Calculated properties

compound	space group	system	method	result	observed
MoSiO2	No. 156	-	rev-vdW-DF2	power reflection coefficient at 589 nm 74.47 %; index of refraction at 589 nm 1.212; optical extinction coefficient at a wavelength of 589 nm 3.754; index of refraction at 193 nm 2.054; optical extinction coefficient at a wavelength of 193 nm 1.595	-
K2MgCl2I2	No. 139	at 2 GPa	G0W0+BSE	power reflection coefficient at 589 nm 9.383 %; index of refraction at 589 nm 1.883	-
AgAlSe2	No. 38	-	GGA-PBEsol	power reflection coefficient at 589 nm 26.43 %; index of refraction at 589 nm 3.029; optical extinction coefficient at a wavelength of 589 nm 0.486; index of refraction at 193 nm 1.854; optical extinction coefficient at a wavelength of 193 nm 2.092	AgAlSe2 (chalcopyrite, I-42d): refractive index 2.47
BaSrCo4P8	No. 123	+2% equibiaxial strain in (001)	r²SCAN	power reflection coefficient at 589 nm 46.03 %; index of refraction at 589 nm 3.079; optical extinction coefficient at a wavelength of 589 nm 2.486; index of refraction at 193 nm 2.005; optical extinction coefficient at a wavelength of 193 nm 1.712	-
Cr2GaC MAX phase	-	-	r²SCAN	power reflection coefficient at 589 nm 48.14 %; index of refraction at 589 nm 4.006; optical extinction coefficient at a wavelength of 589 nm 2.416; index of refraction at 193 nm 1.798; optical extinction coefficient at a wavelength of 193 nm 3.381	-
Hf2Fe2Ir2InGa	No. 115	-	GGA-PBEsol	power reflection coefficient at 589 nm 54.31 %; index of refraction at 589 nm 4.270; optical extinction coefficient at a wavelength of 589 nm 3.099; index of refraction at 193 nm 1.786; optical extinction coefficient at a wavelength of 193 nm 2.372	-
Ti2Ni6B	No. 225	-	r²SCAN	power reflection coefficient at 589 nm 58.75 %; index of refraction at 589 nm 5.006; optical extinction coefficient at a wavelength of 589 nm 3.531; index of refraction at 193 nm 1.299; optical extinction coefficient at a wavelength of 193 nm 2.057	-
TaFeGa5	No. 123	-	optPBE-vdW	power reflection coefficient at 589 nm 52.67 %; index of refraction at 589 nm 3.333; optical extinction coefficient at a wavelength of 589 nm 3.065; index of refraction at 193 nm 1.185; optical extinction coefficient at a wavelength of 193 nm 3.029	-
Sn6S2PoTe3	No. 12	-	SOGGA	power reflection coefficient at 589 nm 72.81 %; index of refraction at 589 nm 3.475; optical extinction coefficient at a wavelength of 589 nm 5.576; index of refraction at 193 nm 1.188; optical extinction coefficient at a wavelength of 193 nm 2.069	-
In2ZnSiO4	C2/m	+4.5% biaxial strain in the (001) plane	r²SCAN	power reflection coefficient at 589 nm 44.80 %; index of refraction at 589 nm 2.936; optical extinction coefficient at a wavelength of 589 nm 2.405; index of refraction at 193 nm 1.438; optical extinction coefficient at a wavelength of 193 nm 0.875	-
Zr2Al3	No. 43	(001) plane strained biaxially by -3%, remaining dimensions unchanged	r²SCAN	power reflection coefficient at 589 nm 50.70 %; index of refraction at 589 nm 3.482; optical extinction coefficient at a wavelength of 589 nm 2.857; index of refraction at 193 nm 1.842; optical extinction coefficient at a wavelength of 193 nm 2.677	-
Hf3NbAl12	No. 229	-	OFR2	power reflection coefficient at 589 nm 49.54 %; index of refraction at 589 nm 2.749; optical extinction coefficient at a wavelength of 589 nm 2.782; index of refraction at 193 nm 1.062; optical extinction coefficient at a wavelength of 193 nm 2.769	-